Calculated properties

With HSEsol, we obtain for orthorhombic Na$_2$TlCl$_5$ (Cmcm, no. 63) a net magnetic moment μ of 0.00 μB/atom.